{"formula": "TiSi2GeO8", "sg": "P-1", "case": "external pressure of 12 GPa", "xc": "rigid-ion Morse (force field)", "volume [Å³/atom]": 8.8}
{"formula": "silver hexafluorosilicate", "sg": "Fm-3m", "xc": "MS2", "volume [Å³/atom]": 12.6}
{"formula": "germanium carbide", "sg": "Cm", "case": "+2.4% [010] uniaxial strain", "xc": "PBE", "volume [Å³/atom]": 13.0}
{"formula": "Sr2RuNbO6", "sg": "I4/m", "case": "biaxially strained by -0.8% in the (001) plane", "xc": "MACE-MPA-0 (machine-learned potential)", "volume [Å³/atom]": 13.0}
{"formula": "Ta3CN2", "sg": "Pmm2", "xc": "SCAN", "volume [Å³/atom]": 11.5}
{"formula": "ordered MoSe1.5Te0.5", "sg": "P3m1", "case": "biaxially strained by +2.4% in the (0001) plane", "xc": "SevenNet-0+D3(BJ) (machine-learned potential)", "volume [Å³/atom]": 21.8}
{"formula": "Sr2ZrHfO6", "sg": "I4/m", "xc": "PET-OMat-S (machine-learned potential)", "volume [Å³/atom]": 14.0}
{"formula": "ordered Hf0.5Ti0.5O2", "sg": "I-4m2", "case": "external pressure of 20 GPa", "xc": "vdW-DF-cx", "volume [Å³/atom]": 11.5}